Calculated properties

compound & space group & case & functional & electron work function [eV] \\
\hline
Mo3Co2N & P4132 & (211) surface & DFT-r2SCAN & 4.0 \\